Calculated properties

| compound | space group | system | functional | result |
|---|---|---|---|---|
| BaSrNiMoO6 | F-43m | - | DFT (r2SCAN) | largest atomic spin magnetic moment 1.672 μB |
| Sc2In3Ga3N8 | P3m1 | neutral In-site vacancy (V_{In}) (site 1 of 3), 48 atoms/cell | r²SCAN+D3(BJ)-ATM | net μ_spin per cell 3 μB; largest atomic spin magnetic moment 0.655 μB |